{"formula": "BaCaMgP2", "sg": "No. 36", "xc": "r2SCAN + SOC", "remark": "The undoped crystal's own electrons and holes change the coefficient by 10 μV/K or more up to 10¹⁸ per cm³ at 900 K, and the second set's often at heavier doping and lower temperature too. Those values hang on the gap, and on giving electrons and holes the same relaxation time. r2SCAN usually makes a gap too narrow. HSE06 gives these bands a gap of 1.38 eV", "undoped Seebeck coefficient at 600 K in the density-of-states scattering model [μV/K]": -520, "undoped Seebeck coefficient at 900 K in the density-of-states scattering model [μV/K]": -395}
{"formula": "Ba3Sr3Sb2N2", "sg": "No. 194", "xc": "HSE06 + SOC", "undoped Seebeck coefficient at 600 K in the density-of-states scattering model [μV/K]": 703, "undoped Seebeck coefficient at 900 K in the density-of-states scattering model [μV/K]": 429}
{"formula": "InSiTe3", "sg": "No. 162", "xc": "HSE06 + SOC", "undoped Seebeck coefficient at 600 K in the density-of-states scattering model [μV/K]": 212, "undoped Seebeck coefficient at 900 K in the density-of-states scattering model [μV/K]": -57}
{"formula": "Mg2HgZnSe4", "sg": "No. 121", "xc": "r2SCAN + SOC", "undoped Seebeck coefficient at 900 K in the density-of-states scattering model [μV/K]": -856}
{"formula": "niobium dioxide", "sg": "No. 13", "xc": "r2SCAN + SOC", "remark": "The undoped crystal's own electrons and holes change the coefficient by 10 μV/K or more up to 10²¹ per cm³ at 300 K, up to 10²¹ at 600 K and up to 10²¹ at 900 K, and the second set's often at heavier doping and lower temperature too. Those values, of which some even have their sign reversed, hang on the overlap, and on giving electrons and holes the same relaxation time. r2SCAN can close a real gap", "undoped Seebeck coefficient at 300 K in the density-of-states scattering model [μV/K]": 16, "undoped Seebeck coefficient at 600 K in the density-of-states scattering model [μV/K]": 22, "undoped Seebeck coefficient at 900 K in the density-of-states scattering model [μV/K]": 21}
{"formula": "InAlO2", "sg": "No. 166", "xc": "HSE06 + SOC", "undoped Seebeck coefficient at 300 K in the density-of-states scattering model [μV/K]": 509, "undoped Seebeck coefficient at 600 K in the density-of-states scattering model [μV/K]": 332, "undoped Seebeck coefficient at 900 K in the density-of-states scattering model [μV/K]": 244}
{"formula": "BiSnBS4", "sg": "No. 4", "xc": "r2SCAN + SOC", "undoped Seebeck coefficient at 900 K in the density-of-states scattering model [μV/K]": 619}
{"formula": "Sr3Ga2P4", "sg": "No. 15", "xc": "HSE06 + SOC", "undoped Seebeck coefficient at 900 K in the density-of-states scattering model [μV/K]": 751}